Computed values

ordered AlP₀.₄As₀.₄Sb₀.₂ (#119); MACE-MPA-0 (machine-learned potential); Hill-averaged shear modulus G_H: 36.53 GPa; isotropic Young's modulus in the Voigt–Reuss–Hill (VRH) scheme: 95.21 GPa; C11: 135.8 GPa; C12: 42.11 GPa; C13: 64.82 GPa; C33: 110.9 GPa